First-principles data

formula	space group	method	result
KAgS	Pnma	DFT (r2SCAN)	mass density 3.13 g/cm^3; ΔE vs. competing phases -35 meV per atom; cohesive energy (E_coh) 3.03 eV/atom
KZrS2	P-3m1	DFT (r2SCAN)	V/N 22.8 Å³/atom
K2SbAs3Te2	P1	r2SCAN+rVV10	mass density 4.30 g/cm^3; ΔE vs. competing phases 30 meV per atom; cohesive energy (E_coh) 2.87 eV/atom
CsPdIO5	Imma	r2SCAN+rVV10	V/N 15.5 Å³/atom
Rb2NiP2	Cmcm	DFT-PBE	magnetization M 0.00 μB per atom
Cs3SbS3	R3c	DFT-PBE	magnetization M 0.00 μB per atom
Lu2CoHfO6	P21/c	r2SCAN+U	magnetization M 0.00 μB per atom
TiAgZn	P63/mmc	DFT-PBEsol	V/N 15.3 Å³/atom